A neutral Ag_Cs center (3-fold site) in Cs5AgSe3 [P31m, no. 157] (27-site supercell, all Δμ = 0 relative to the elemental phases) was studied in LDA (remark: doubtful: it includes the strain energy of another functional's geometry), where its formation energy equals 2.70 eV. Within PBE, a neutral v_Al center (site 3 of 5) in TiMoAl10 [P312, no. 149] (36-site supercell, all Δμ = 0 relative to the elemental phases) is found to have a formation energy of 2.05 eV. A neutral O_i center in Cu (27-site supercell, all Δμ = 0 relative to the elemental phases) was studied in SevenNet-l3i5 (machine-learned potential), where its formation energy equals 0.33 eV. Within PBEsol, a neutral v_Mo center (site 1 of 2) in ordered W0.5Mo0.5N [P3m1, no. 156] (32-site supercell, all Δμ = 0 relative to the elemental phases) is found to have a formation energy of 0.91 eV. A neutral Zn_Cu center in CuZnS2 [P-4m2, no. 115] (32-site supercell, all Δμ = 0 relative to the elemental phases) was studied in LDA (remark: doubtful: it includes the strain energy of another functional's geometry), where its formation energy equals -1.30 eV. A neutral v_Hf center (site 2 of 2) in ordered Hf0.75Zr0.25O2 [P2/m, no. 10] (24-site supercell, all Δμ = 0 relative to the elemental phases) was studied in r2SCAN (remark: doubtful: it includes the strain energy of another functional's geometry), where its formation energy equals 18.21 eV. A neutral Cd_S center in stannite Cu2CdSnS4 (32-site supercell, all Δμ = 0 relative to the elemental phases) was studied in MACE-MPA-0 (machine-learned potential), where its formation energy equals 1.67 eV. Within LDA, a neutral v_Se center (site 1 of 3) in ordered GaSe0.75S0.25 [P3m1, no. 156] (32-site supercell, all Δμ = 0 relative to the elemental phases) (remark: doubtful: it includes the strain energy of another functional's geometry) is found to have a formation energy of 3.02 eV. Within PBE, a neutral Nb_Li center in ferroelectric LiNbO3 [R3c, no. 161] (40-site supercell, all Δμ = 0 relative to the elemental phases) is found to have a formation energy of 2.47 eV. A neutral N vacancy (site 2 of 2) in beta-Si3N4 [P63/m] (28-atom cell, N-rich) was studied in MACE-MPA-0 (machine-learned potential), where its formation energy equals 4.57 eV. Within revPBE, a neutral Li_i center in rock salt BaS (in the barium-rich limit, using a cell of 32 atoms) (remark: doubtful: it includes the strain energy of another functional's geometry) is found to have a formation energy of 0.72 eV. A neutral v_Ga center (site 3 of 3) in ordered In0.5Ga1.5O3 [Cm, no. 8] (30-site supercell, all Δμ = 0 relative to the elemental phases) was studied in PBE, where its formation energy equals 9.21 eV. Within MACE-MPA-0 (machine-learned potential), a neutral Al-on-Ni antisite in NiAl7 [P-1] (32-atom cell, Ni-rich) is found to have a formation energy of 0.97 eV. Within PBE, a neutral v_Ge center (next to 1 Ge and 3 Si) in Sn3Ge2Si [P3m1, no. 156] (24-site supercell, all Δμ = 0 relative to the elemental phases) (remark: doubtful: it includes the strain energy of another functional's geometry) is found to have a formation energy of 0.66 eV. A neutral Mo vacancy in NbMo [Cmmm] (32-atom cell, Mo-rich) was studied in rev-vdW-DF2 (remark: doubtful: it includes the strain energy of another functional's geometry), where its formation energy equals 3.77 eV. A neutral Li_i center in ordered K0.5Li0.5BiO3 [R3, no. 146] (30-site supercell, all Δμ = 0 relative to the elemental phases) was studied in PBEsol, where its formation energy equals -3.21 eV.